transition-state theory on optB88-vdW//r2SCAN+rVV10 gives bis(ethylcyclopentadienyl)ruthenium adsorbed on a full inhibitor layer of trimethoxy(propyl)silane (bound by Si(nPr)(OMe)3 + H* → SiC5H13O2* + CH4O; 2.3 per nm²) on hydroxylated m-ZrO$_2$($\bar{1}$11) slab carrying 4.5 bridging OH per nm² (1.33 nm² slab cell, gas phase at 10 Pa) (remark: not checked against measurements; with estimated vibrations) a log10 of the equilibrium fractional coverage by the intact molecule at 250 °C, ignoring reactions of -7.3.

r²SCAN gives an O atom (bonded to 2 In and 2 Ga; 3.67 Å from the defect) at an O vacancy (charge 0; the missing O was bonded to 4 In; nearest metals In at 1.6 Å, In at 2.0 Å, In at 2.2 Å, In at 2.6 Å and Ga at 3.7 Å) in amorphous In-Ga-Zn oxide (In:Ga:Zn = 4:1:1) (remark: not checked against measurements; a learned potential made the glass; it may ionize in a larger cell; with the core hole its sign may differ) an initial-state chemical shift of the O 1s binding energy from its mean in the defect-free film of 0.28 eV and an initial-state oxygen 1s core-electron binding energy minus that of the same atom without the defect of 0.13 eV.

DD-PBE0 on HSE06 geometries gives the oxygen–hydrogen complex (O$_\text{i}$–H$_\text{i}$) in c-indium oxide (charge 0, spin 1/2, about C1 symmetry, nucleus: In with 6 O at 2.13 to 2.26 Å, 2.5 Å from the atom with the most spin) (remark: this charge is never the stable one; the isotropic part lacks core polarization) a ¹¹⁵In isotropic hyperfine constant of -106 MHz and an axial component of the ¹¹⁵In hyperfine tensor, (A∥ − a$_{iso}$)/2 of -2.40 MHz.

RPBE//r2SCAN+rVV10 gives the reaction Mg* + pyridine(g) → Mg(py)* (py = pyridine) at a top Mg atom (originally bonded to 5 F) on (110) surface of MgF$_2$ (in-plane supercell area: 1.58 nm2) (remark: not checked against measurements) a reaction energy of the ligand's uptake of -0.69 eV.

PBEsol on HSE06 geometries predicts that Mn on Si's site in diamond cubic Si (Fd-3m) (charge 0, spin 3/2, about C3v symmetry, nucleus: Si with 4 Si at 2.34 to 2.36 Å, 5.92 Å from the atom with the most spin, mean of 3 alike) (remark: may be spin-contaminated) has a N↑ − N↓ in the atom's Voronoi cell of 0.013 electrons.

ωB97M-V//ωB97X-D3(BJ) predicts that the gas-phase ion-pair formation e⁻ + AuMe2(PMe3) → AuMe2⁻ + PMe3⁺ + e⁻ (remark: not checked against measurements) has a thermodynamic energy threshold E$_{thr}$ at 0 K of 6.19 eV.

r2SCAN+rVV10 gives the reaction Ga* + F* + Al(CH3)3(g) → Ga(CH3)* + AlF(CH3)2(g) at a top Ga atom (originally bonded to 6 F) on GaF$_3$(01$\bar{1}$2) (6-fold coordinated site) (in-plane supercell area: 2.01 nm2) (remark: not checked against measurements; a state may be metastable) a reaction energy of the ligand's uptake of -1.29 eV.

r²SCAN gives polar orthorhombic (Pca21) ZrO2 with uncompensated vacancies on 3.12% of the O sites ((001) film at -2% biaxial strain, Zr32O62 cell, single domain, axis 1 the long one and 3 along the polarization as counted from fluorite) (remark: not checked against measurements) a piezoelectric stress coefficient e$_{33}$ of -1.18 C/m2, a piezoelectric stress coefficient e$_{31}$ of -0.95 C/m2, a piezoelectric stress coefficient e$_{32}$ of -1.87 C/m2, a piezoelectric stress coefficient e$_{15}$ of -0.08 C/m2 and a piezoelectric stress coefficient e$_{24}$ of 0.85 C/m2.

harmonic transition-state theory on optB88-vdW//rev-vdW-DF2 gives the reaction C2* → 2 C* on Si-terminated tetragonal MoSi2(112) (remark: the same calculation in rev-vdW-DF2 missed its lab check on barriers; the surface itself rearranges; a much lower path may exist) a log10 of the forward rate constant in s⁻¹ at 200 °C of -7.4, a log10 of the forward rate constant in s⁻¹ at 300 °C of -3.8, a log10 of the forward rate constant in s⁻¹ at 400 °C of -1.3 and a log₁₀(k_−1/s⁻¹), reverse step, per site with θ = 1 for each reacting adsorbate, T = 300 °C of 0.0.

ωB97M-V/SMD//B3LYP-D4 predicts that the intermediate in the aqueous cleavage of the Si-O bond of Si(OH)3-OTi(OH)3 (a cluster model of a silicate of Ti) by water (3 further explicit waters, in pure water, associative path; at this point: adduct) has a bond order (Wiberg) of the Si–O linkage to the departing fragment of 0.52, a partial charge on the central Si from IAO population analysis of 1.87 e and an IAO atomic charge on the departing O atom of -0.79 e.

RPBE gives tantalum nitride (TaN) (P$\bar{6}$m2) (isostructural with WC, tensile axis [0001], superposed isotropic tensile stress held at 2 GPa, remaining stresses relaxed, stress and strain with respect to the hydrostatically expanded crystal) (remark: past the first instability in r2SCAN) a true tensile stress at 32.5% strain of 101.9 GPa, a true tensile stress at 35% strain of 100.5 GPa and a true tensile stress at 37.5% strain of 97.8 GPa.

a collision-limit estimate on PBE0-D3(BJ) predicts that the gas-phase reaction ZnH(OH) → Zn(OH) + H (remark: not checked against measurements) has a log10 of the upper limit to the high-pressure-limit rate constant (s⁻¹) at 200 °C of -19.3, a log10 of the upper limit to the high-pressure-limit rate constant (s⁻¹) at 300 °C of -13.1 and a log10 of the upper limit to the high-pressure-limit rate constant (s⁻¹) at 400 °C of -8.7.

rev-vdW-DF2 gives a single Ta-for-Rh substitution 2.3 Å under the mixed Al–Rh termination of RhAl(110) a Ta height above the topmost atoms of the clean surface of -1.81 angstrom, a Ta displacement from the ideal lattice site of 0.44 angstrom, a closest tantalum–rhodium contact distance of 2.51 angstrom, a closest tantalum–aluminum contact distance of 2.73 angstrom, an atoms-in-molecules (AIM) charge of tantalum of 0.60 e and a maximal displacement magnitude among host atoms of 0.48 angstrom.

PBE0-D3(BJ)//ωB97X-D3(BJ) gives the gas-phase formation of MoH(O)Cl$_2$ and BH$_2$Cl from MoOCl$_3$ and BH$_3$ via ligand exchange (remark: not checked against measurements) a transition-state enthalpy at 298 K (relative to the separated reactants, doublet path, step 2 of 2) of -83.8 kJ/mol.

r2SCAN on rescaled PBEsol geometries predicts that a free-standing [100] nanowire (d = 0.78 nm) of cobalt aluminide (CoAl) (Pm$\bar{3}$m) (wire stoichiometry Al$_6$Co$_6$, 12 atoms in the 1D unit cell) has a g(E$_F$), electronic density of states per atom at the Fermi level of 0.569 states/(eV atom).

r2SCAN+rVV10 predicts that Hf$_{0.5}$Zr$_{0.5}$O$_2$ in the polar orthorhombic Pca2_1 structure with La replacing 3.12% and Al replacing 3.12% of the cations, charge-balanced by vacancies on 1.56% of the O sites (0 GPa, Hf$_{15}$Zr$_{15}$LaAlO$_{63}$ quasirandom supercell, single configuration) has a CN_eff(La) of 6.4, an average bond length of La of 2.414 angstrom, a CN_eff(Hf) of 6.7, an average bond length of Hf of 2.128 angstrom, a CN_eff(Zr) of 6.7 and an average bond length of Zr of 2.143 angstrom.

PBEsol on r2SCAN geometries predicts that an interstitial Ru atom in amorphous SiOC with 9% C and no H (net charge 0, mean of the cells) (remark: not checked against measurements; the glass is a bond-switching model; an electronic state is unsure; a saddle is unconfirmed) has a migration energy barrier to a distance of 10 Å, referenced to the lowest site of 3.20 eV.

rev-vdW-DF2//r2SCAN+rVV10 predicts that the reaction F* + BuSH → SBu* + HF (BuSH = butanethiol) on amorphous Si$_3$N$_4$ with 4.3 × 10¹⁴ F/cm² and 4.3 × 10¹⁴ NH/cm² (1.16 nm² periodic slab model) (remark: r2SCAN+rVV10 missed its lab check on barriers; its edge-sharing tetrahedra may be unusually reactive; one patch of a glass that a learned potential made; the slab has a lower form) has an activation energy from the adsorbed state of 1.68 eV and a transition-state energy relative to the separated reactants of 1.03 eV.

PBE0-D3(BJ)//ωB97X-D3(BJ) gives the gas-phase reaction Hf(CH3O)(MeCp)2(CH3) + cyclo[NHSiH2NHSiH2] → Hf(NHSiH2NHSiH2CH3)(CH3O)(MeCp)2 (second reactant: a molecular model of a silazane ring of two Si; surface modeled: silicon nitride) (remark: not checked against measurements; a structure keeps a stray imaginary mode) an enthalpy of reaction at 298 K of -142.9 kJ/mol.

r²SCAN gives polar orthorhombic (Pca21) Hf$_{0.5}$Zr$_{0.5}$O$_2$ with Ga on 6.25% of the cation sites and compensating vacancies on 1.56% of the O sites ((001) film under -3% biaxial strain, one quasirandom Hf$_{15}$Zr$_{15}$Ga$_2$O$_{63}$ supercell, lowest of the unconstrained polarization-reversal paths found, 32 f.u. reversed) (remark: not checked against measurements; the path passes a structure below both polar states) a polarization reversal barrier of 28.9 meV per formula unit.

harmonic transition-state theory on RPBE//rev-vdW-DF2 predicts that the reaction Ir(acac)* → Ir* + acac* on Al/Ir-terminated IrAl(110) (acac: acetylacetonate) (remark: the saddle is mainly another motion than the bond's breaking) has a log10 of the forward rate constant in s⁻¹ at 200 °C of 2.2, a log10 of the forward rate constant in s⁻¹ at 300 °C of 4.1, a log10 of the forward rate constant in s⁻¹ at 400 °C of 5.4 and a log₁₀(k_−1/s⁻¹), reverse step, per site with θ = 1 for each reacting adsorbate, T = 300 °C of 5.4.

DD-r2SCAN gives Fe on Ga's site in beta-Ga2O3 (C2/m) (on the Ga site with 6 O neighbours at a mean 2.00 Å, net spin 4 μB at charge +1 and 5 μB at charge 0) (remark: the spin is unsure; such values missed their lab check) a vertical transition energy for radiative electron capture, initial charge state +1 of 3.48 eV.

ωB97X-D3(BJ) predicts that gaseous BiPh3⁺ (doublet, cation of: triphenylbismuth) has a center-to-ligand Bi-C separation of 2.171 angstrom and a C–Bi–C angle of 107 °.

rev-vdW-DF2 gives an ordered monolayer of the thiol C11H22S (R-SH → RS* + H*, R = undec-10-enyl, H* on a surface anion) on bare Cu2O(111) (remark: not checked against measurements; a non-stoichiometric surface may be more stable; a small difference, which magnifies errors; at one density or more, the molecules pull a cation off the surface, and may etch it; at one density or more, includes a rearrangement of the surface) a differential reaction energy per molecule from 3.23 to 4.84 molecules/nm² (negative = favorable) of -2.3 eV.

CCSD(T)//ωB97X-D3(BJ) gives the gas-phase ion-pair formation e⁻ + InMe2(SMe) → InMe(SMe)⁺ + CH3⁻ + e⁻ (remark: not checked against measurements) a thermodynamic energy threshold E$_{thr}$ at 0 K of 8.98 eV.

PBEsol on r2SCAN+rVV10 geometries gives rutile TiO$_2$ with 2 Al_Ti and 1 V_O per 8-f.u. cell (min-energy config. found, (101) film, 50% of full strain to MoO$_2$ lattice, SG P1, ideal rutile axes) (remark: not checked against measurements) an average oxygen Born charge along a of -2.39 e, a ⟨Z*$_{bb}$⟩ of O of -2.47 e and an average Born effective charge of O along the c axis of -3.01 e.

r2SCAN+rVV10 gives a regular Al-O bond near the interface of amorphous Al2O3 on amorphous In3GaZn2O8 (0.0 Å into the amorphous Al2O3 from interface 1, total charge 0, reaction: among the atoms of Al-O + H2, a step that breaks In-O, In-O, Zn-O, O-Al, O-Al, Al-O and H-H and forms Ga-H, Ga-O, In-H, Zn-O, Zn-O, O-Al, O-H and Al-O) (remark: one path at one site in one model; may include a change elsewhere in the stack; not checked against measurements) an energy change of the reaction (products minus reactants) of 0.35 eV.

ωB97M-V//PBE0-D3(BJ) predicts that the gas-phase reaction CaI2 → CaI + I (remark: not checked against measurements) has a BDE_298 of 353.2 kJ/mol, a Gibbs free energy change of the reaction at 298 K and 1 bar of 317 kJ/mol, a Gibbs free energy change of the reaction at 500 K and 1 bar of 290 kJ/mol and a Gibbs free energy change of the reaction at 700 K and 1 bar of 263 kJ/mol.

HSE06 on r2SCAN+rVV10 geometries gives a free-standing (110) film of 8 cation layers cut from zinc blende (F-43m) ZnO (bare slab, Miller indices for a 4.5 × 4.5 × 4.5 Å cell) (remark: not checked against measurements; the k-mesh can miss a band edge) an E$_{vac}$ − E$_{VBM}$ averaged over both surfaces of 6.92 eV, an electron affinity E$_{vac}$ − E$_C$ (avg. of both sides) of 4.28 eV and a calculated bandgap (counting any surface states) of 2.6 eV.

PBEsol predicts that interstitial C at an asymmetric Σ75 (3 $\bar{4}$ 0)/(2 $\bar{1}$1 10) GB in fcc Cu, 52.2° (70 sites prescreened with a machine-learned potential, this one at rank 1 from the most stable, 1.04 solute atoms per square nanometre) (remark: not checked against measurements) has a segregation energy, E$_{seg}$ = E(segregated) − E(most stable site in bulk Cu) of -1.06 eV.

r2SCAN+rVV10 gives polar orthorhombic (Pca21) ZrO$_2$ with Ca on 3.12% of the cation sites and compensating vacancies on 1.56% of the O sites (lattice-matched to the polar phase's (111) plane under -1% biaxial strain, own minimum-energy orientation, cation disorder from a single Zr$_{31}$CaO$_{63}$ SQS) (remark: not checked against measurements) an energy relative to the polar orthorhombic Pca2_1 film of 0.0 meV per formula unit.

PBE0-D3(BJ) on r2SCAN+rVV10 geometries predicts that one CO molecule in amorphous SiBCN with 8 at.% H (Si$_{28}$B$_{24}$N$_{54}$C$_8$H$_{10}$ model) (lowest-energy interstitial site of one cell, centre 3.24 Å from the nearest pristine host atom, shortest contact with the host C···H 2.68 Å) (remark: not checked against measurements; the glass is a bond-switching model; for the intact gas, which may also react with the glass) has an energy of solution from the gas phase (negative if energetically favourable) of -0.43 eV.